{"compound": "HfTaNbN3", "space_group": "P3m1", "system": "O_i⁰ defect, vs. pure elements, 48 atoms/cell", "method": "MACE-MPA-0 (machine-learned potential)", "defect formation energy [eV]": 0.44}
{"compound": "CsK2Cu3Sb2", "space_group": "R-3m", "system": "neutral K interstitial, 32-atom cell, from the pure elements", "method": "optB88-vdW", "remark": "doubtful: it includes the strain energy of another functional's geometry", "defect formation energy [eV]": 0.63}